Computed values

Q: What does TM give for V substituting for Si in AlSiCN (P3m1) (1 in 18) (remark: doubtful: it includes the strain energy of another functional's geometry)?
A: The substitution energy E$_{sub}$ is 2.40 eV.